Simulation summary

Calculations on Os on Hf's site in monoclinic HfO2 (space group P21/c) (net spin 2 μB at charge +2 and 3 μB at charge +1) with HISS (remark: a lower electronic state was found; such values missed their lab check) yield a lattice relaxation energy in charge state +2, starting from the relaxed structure of charge state +1 of 1.49 eV, a Huang–Rhys factor for lattice relaxation after the charge-state change +1 → +2, evaluated in charge state +2 of 39, a ħω_eff, charge state q = +2, along the +2/+1 configuration coordinate of 34 meV, a lattice relaxation energy in charge state +1, starting from the relaxed structure of charge state +2 of 1.90 eV, a Huang–Rhys factor for lattice relaxation after the charge-state change +2 → +1, evaluated in charge state +1 of 73 and a ħω_eff, charge state q = +1, along the +2/+1 configuration coordinate of 23 meV.